{"compound": "gas-phase dissociative electron attachment e⁻ + Zr(vinyl)4 → Zr(vinyl)3 + C2H3⁻", "method": "B2GP-PLYP-D3(BJ)//ωB97X-D3(BJ)", "remark": "not checked against measurements", "0 K thermochemical threshold energy [eV]": 2.73}
{"compound": "dissociative electron ionisation of an isolated ReO2(NH2) molecule giving neutral ReO(NH2), O⁺ and 2 outgoing electrons", "method": "CCSD(T)//ωB97X-D3(BJ)", "remark": "not checked against measurements; a large triples correction", "0 K thermochemical threshold energy [eV]": 20.79}
{"compound": "gas-phase dissociative ionization e⁻ + SiH3(CH2tBu) → SiH2(CH2tBu)⁺ + H + 2 e⁻", "method": "PBE0-D3(BJ)//ωB97X-D3(BJ)", "remark": "not checked against measurements", "0 K thermochemical threshold energy [eV]": 10.45}
{"compound": "Cl⁻ formation from gaseous SnCl3(OH) by electron-induced ion-pair dissociation, leaving SnCl2(OH)⁺", "method": "ωB97M-V//ωB97X-D3(BJ)", "remark": "not checked against measurements", "0 K thermochemical threshold energy [eV]": 8.50}
{"compound": "the gas-phase dissociative electron attachment e⁻ + C6F12O → CF3CFC(O)CF2CF3 + CF3⁻", "system": "parent molecule: perfluoro(2-methyl-3-pentanone)", "method": "B2GP-PLYP-D3(BJ)//ωB97X-D3(BJ)", "remark": "not checked against measurements", "0 K thermochemical threshold energy [eV]": 1.69}
{"compound": "ion-pair production in the gas phase (e + Ni(PF3)4 → Ni(PF3)3⁺ + PF3⁻ + e)", "method": "B2GP-PLYP-D3(BJ)//ωB97X-D3(BJ)", "remark": "not checked against measurements; the double hybrid and the other functionals disagree", "0 K thermochemical threshold energy [eV]": 11.71}
{"compound": "SiCl3SiCl2SiCl2⁺ (rearranged) + Cl + 2e⁻ channel in the electron ionization of gas-phase Si3Cl8", "system": "parent molecule: octachlorotrisilane", "method": "B2GP-PLYP-D3(BJ)//ωB97X-D3(BJ)", "remark": "not checked against measurements", "0 K thermochemical threshold energy [eV]": 11.44}
{"compound": "reaction CHFClI(g) + e⁻ → CHClI⁻(g) + F(g)", "method": "B2GP-PLYP-D3(BJ)//ωB97X-D3(BJ)", "remark": "not checked against measurements", "0 K thermochemical threshold energy [eV]": 2.86}